Calculated properties

formula & system & theory & remark & complexation free energy at 25 °C (reactant complex minus separated reactants) [kJ mol⁻¹] & Gibbs free energy of activation for Ti–O bond cleavage at 25 °C relative to the separated reactants [kJ mol⁻¹] & Gibbs energy ΔG of the post-reactive complex relative to the reactants at infinite separation (25 °C) [kJ mol⁻¹] \\
\hline
aqueous cleavage of the Ti-O bond of Ti(OSiH$_3$)$_2$(OH)-OSiH$_3$ (a cluster model of a silicate of Ti) by water & +3 explicit H2O, pure H2O, hydrolysis & r2SCAN-D4/SMD//B3LYP-D4 & this method missed its lab check; includes the metal's uptake of water; the metal may hold too few waters; forms with a further bridge, which can be much lower, were left out & 14.4 & 45.5 & 24.3 \\